Cu$_{5}$Ag$_{2}$ [C2/m]
functional: r²SCAN
unscreened Drude ħω_p: 8.27 eV
minimum unscreened plasma energy over polarizations: 8.05 eV
plasmonic FOM (−Re ε/Im ε) at 633 nm: 1.8
solar energy absorption of an opaque layer: 18 %
daylight transmission at 10 nm thickness: 43 %
hyperbolic spectral bandwidth Δ(ħω): 0.00 eV

Ca$_{2}$Au$_{12}$Zn$_{5}$ [R-3m]
functional: r²SCAN
unscreened Drude ħω_p: 5.23 eV
minimum unscreened plasma energy over polarizations: 4.96 eV
plasmonic FOM (−Re ε/Im ε) at 633 nm: 1.8
solar energy absorption of an opaque layer: 22 %
daylight transmission at 10 nm thickness: 38 %
hyperbolic spectral bandwidth Δ(ħω): 0.00 eV

Sr$_{2}$PdAgP$_{2}$ [P-6m2]
functional: r²SCAN
unscreened Drude ħω_p: 3.70 eV
minimum unscreened plasma energy over polarizations: 0.16 eV
lowest plasmon energy ħω_pl: 1.55 eV
width of the transparency window above the plasmon: 0.04 eV
solar energy absorption of an opaque layer: 57 %
daylight transmission at 10 nm thickness: 49 %

Ni2NbSn [Fm-3m]
functional: r²SCAN
unscreened Drude ħω_p: 4.42 eV
lowest plasmon energy ħω_pl: 16.24 eV
solar energy absorption of an opaque layer: 50 %
daylight transmission at 10 nm thickness: 24 %
interband ε$_{2}$ averaged over 800–2500 nm: 20